[ωB97M-V//r²SCAN+rVV10] amorphous Si3N4 with 4.3 NH2 and 4.3 NH per nm², 3-hexyne adsorbed, 1.16 nm² cell (remark: not checked against measurements; one patch of a glass that a learned potential made; the slab has a lower form): molecular adsorption energy (negative if bound) = -0.82 eV